At the r2SCAN with HSE06 band edges level, a substitutional nitrogen impurity at the sulfur site in arsenopyrite-type FeSbS (remark: further charges may be stable) shows a transition level ε(+2/0) measured from the VBM of 0.65 eV, a transition level ε(+2/0) measured down from the CBM of 0.66 eV, a transition level ε(0/−1) measured from the VBM of 0.89 eV and a transition level ε(0/−1) measured down from the CBM of 0.42 eV.